DFT results

According to r²SCAN, LaRhSi3 (I4mm) has a near-Fermi-level density of states (DOS, window half-width ≈ 0.2 eV) of 0.339 states/eV per atom.

According to rev-vdW-DF2, L12 Pt3In (Pm-3m) has a near-Fermi-level density of states (DOS, window half-width ≈ 0.2 eV) of 0.785 states/eV per atom and an average vF of 3.870 10⁵ m/s.